formula; space group; system; functional; result
Pb3HfZr2O9; P4/mmm, no. 123; cell parameters taken from Ba3HfZr2O9; DFT-PBE; "average nearest-neighbor distance ⟨d_NN⟩ 2.282 Å; average distance from the Pb site to its 12 nearest neighbors 2.987 Å"
SrGaSb; R3, no. 146; cell parameters taken from SrSiSb; DFT-PBEsol; "average nearest-neighbor distance ⟨d_NN⟩ 2.793 Å; average distance from the Ga site to its 3 nearest neighbors 2.590 Å"
SiO2; Pna21, no. 33; +3% biaxial strain parallel to (001), zero out-of-plane strain; DFT-PBE; "average nearest-neighbor distance ⟨d_NN⟩ 1.626 Å; d_min(Si–first shell) 1.625 Å; maximum first-shell bond length around silicon 1.628 Å"
YNiO3; R-3c, no. 167; cell parameters taken from LaNiO3; DFT-PBEsol; "average nearest-neighbor distance ⟨d_NN⟩ 2.012 Å; average distance from the Y site to its 9 nearest neighbors 2.548 Å"